Q: What does optPBE-vdW give for a substitutional indium impurity at the tin site (InSn) in thallium tin trichloride (TlSnCl3) in R3c, #161 (sublattice concentration 1/6) (remark: doubtful: the moment doesn't fit the electron count, so bands are partly filled on this k-mesh)?
A: The cell spin magnetic moment is 0.555 Bohr magnetons and the largest single-site spin moment (m_max) is 0.187 Bohr magnetons.